crystal; system; functional; remark; result
methylated amorphous SiO2 with 2.8 × 10¹⁴ Si-CH3/cm² and 1.4 × 10¹⁴ OH/cm² (SiOCH model); "RuO4 adsorbed on a full inhibitor layer of 1,3-dimethylimidazol-2-ylidene (bound by IMe + H* → C5H9N2*; 0.7 per nm²), 1.45 nm² cell, gas at 10 Pa"; transition-state theory on HSE06-D3(BJ)//r²SCAN+rVV10; "not checked against measurements; one patch of a glass that a learned potential made; the slab may have a lower form; with estimated vibrations"; base-10 logarithm of the equilibrium fractional coverage of the intact adsorbate at 250 °C, without reactions -7.6
amorphous Si3N4 film surface with NH2 and NH site densities of 4.3 and 4.3 nm⁻², respectively; "HfCl4 adsorbed on a full inhibitor layer of acetic acid (bound by AcOH + NH2* → C2H3O2* + NH3; 4.3 per nm²), 1.16 nm² cell, gas at 10 Pa"; transition-state theory on optB88-vdW//r²SCAN+rVV10; "not checked against measurements; one patch of a glass that a learned potential made; the slab has a lower form; with estimated vibrations"; base-10 logarithm of the equilibrium fractional coverage of the intact adsorbate at 250 °C, without reactions 0.0
amorphous WO3 with 4.1 OH per nm² (a model of tungsten's native oxide); bis(dimethylamino)dimethylsilane adsorbed, 1.46 nm² cell, gas at 10 Pa; transition-state theory on HSE06-D3(BJ)//r²SCAN+rVV10; "not checked against measurements; one patch of a glass that a learned potential made"; base-10 logarithm of the equilibrium fractional coverage of the intact adsorbate at 250 °C, without reactions -9.1
bare Ru(0001) slab; "RuO4 adsorbed on a full inhibitor layer of aniline (bound by aniline → C6H6N* + ½ H2; 1.9 per nm²), 1.57 nm² cell, gas at 10 Pa"; transition-state theory on r²SCAN+rVV10; "not checked against measurements; with estimated vibrations"; base-10 logarithm of the equilibrium fractional coverage of the intact adsorbate at 250 °C, without reactions 0.0
O-covered TiN(111) (1 ML O in the sites the next N layer would occupy), 1/3 of the O carrying H; MoCl5 adsorbed, 0.93 nm² cell, gas at 10 Pa; transition-state theory on r²SCAN+rVV10; "not checked against measurements; includes a rearrangement of the surface"; base-10 logarithm of the equilibrium fractional coverage of the intact adsorbate at 250 °C, without reactions 0.0
bare Mo(110) slab; MoCl5 adsorbed, 1.12 nm² cell, gas at 10 Pa; transition-state theory on rev-vdW-DF2//r²SCAN+rVV10; "this method missed its lab check on desorption; a lower, reacted state exists; its electronic state is in doubt"; base-10 logarithm of the equilibrium fractional coverage of the intact adsorbate at 250 °C, without reactions 0.0
bare W(110) slab; "isopropoxodimethylaluminium adsorbed on a full inhibitor layer of aniline (bound by aniline → C6H6N* + ½ H2; 2.0 per nm²), less one molecule per cell,, 1.48 nm² cell, gas at 10 Pa"; transition-state theory on rev-vdW-DF2//r²SCAN+rVV10; "not checked against measurements; with estimated vibrations"; base-10 logarithm of the equilibrium fractional coverage of the intact adsorbate at 250 °C, without reactions 0.0
amorphous Al2O3 film surface with an areal OH density of 7.2/nm²; Si3H8 adsorbed, 1.11 nm² cell, gas at 10 Pa; transition-state theory on optB88-vdW//r²SCAN+rVV10; "not checked against measurements; includes a surface proton's move; one patch of a glass that a learned potential made; the slab has a lower form"; base-10 logarithm of the equilibrium fractional coverage of the intact adsorbate at 250 °C, without reactions -4.9
amorphous HfO2 with 6.7 OH per nm²; "tetrakis(dimethylamido)hafnium adsorbed on a full inhibitor layer of pyrrole (bound by pyrrole + OH* → C4H4N* + H2O; 3.3 per nm²), 1.19 nm² cell, gas at 10 Pa"; transition-state theory on r²SCAN+rVV10; "not checked against measurements; one patch of a glass that a learned potential made; with estimated vibrations"; base-10 logarithm of the equilibrium fractional coverage of the intact adsorbate at 250 °C, without reactions -6.7
Cu(100), with half a layer of Cl in fourfold hollows (c(2×2)); butanethiol adsorbed, 1.01 nm² cell, gas at 10 Pa; transition-state theory on optB88-vdW//r²SCAN+rVV10; not checked against measurements; base-10 logarithm of the equilibrium fractional coverage of the intact adsorbate at 250 °C, without reactions -7.9
H-capped germanium (100)-(2×1) surface, one H on each atom of the dimers; PCl3 adsorbed, 1.28 nm² cell, gas at 10 Pa; transition-state theory on ωB97M-V//r²SCAN+rVV10; not checked against measurements; base-10 logarithm of the equilibrium fractional coverage of the intact adsorbate at 250 °C, without reactions -8.9
amorphous TiO2 film surface with an areal OH density of 4.1/nm²; "MoO2Cl2 adsorbed on a full inhibitor layer of aniline (bound by aniline + OH* → C6H6N* + H2O; 2.7 per nm²), 1.46 nm² cell, gas at 10 Pa"; transition-state theory on rev-vdW-DF2//r²SCAN+rVV10; "not checked against measurements; one patch of a glass that a learned potential made; with estimated vibrations"; base-10 logarithm of the equilibrium fractional coverage of the intact adsorbate at 400 °C, without reactions -4.5
amorphous Si2N2O (1.7 NH2/nm², 3.4 OH/nm², 3.4 NH/nm²); tetrakis(ethylmethylamido)hafnium adsorbed, 1.18 nm² cell, gas at 10 Pa; transition-state theory on r²SCAN+rVV10; "not checked against measurements; crowded by its periodic images; one patch of a glass that a learned potential made; the slab has a lower form"; base-10 logarithm of the equilibrium fractional coverage of the intact adsorbate at 250 °C, without reactions -6.3
H-terminated Si(110) (one H per top-layer Si atom); (tert-butyl)phosphine adsorbed, 1.25 nm² cell, gas at 10 Pa; transition-state theory on rev-vdW-DF2//r²SCAN+rVV10; not checked against measurements; base-10 logarithm of the equilibrium fractional coverage of the intact adsorbate at 250 °C, without reactions -9.6
hydroxylated m-ZrO2(-111) with 4.5 × 10¹⁴ bridging OH/cm²; "bis(ethylcyclopentadienyl)ruthenium adsorbed on a full inhibitor layer of (dimethylamino)trimethylsilane (bound by SiMe3(NMe2) + H* → SiC3H9* + C2H7N; 3.0 per nm²), less one molecule per cell,, 1.33 nm² cell, gas at 10 Pa"; transition-state theory on HSE06-D3(BJ)//r²SCAN+rVV10; "not checked against measurements; with estimated vibrations"; base-10 logarithm of the equilibrium fractional coverage of the intact adsorbate at 250 °C, without reactions -3.9
bare Co(0001) slab; "MoCl5 adsorbed on a full inhibitor layer of (dimethylamino)trimethylsilane (bound by SiMe3(NMe2) → SiC5H14N* + ½ H2; 2.0 per nm²), less one molecule per cell,, 1.47 nm² cell, gas at 10 Pa"; transition-state theory on rev-vdW-DF2//r²SCAN+rVV10; "not checked against measurements; with estimated vibrations"; base-10 logarithm of the equilibrium fractional coverage of the intact adsorbate at 400 °C, without reactions 0.0